- triiron tetrasulfide (space group No. 227), at 5 gigapascals: r2SCAN meta-GGA (remark: doubtful: the run may have ended in a false, metastable or unconverged electronic or spin state) lowest zone-center optical phonon frequency (negative if imaginary) -352.3 cm^-1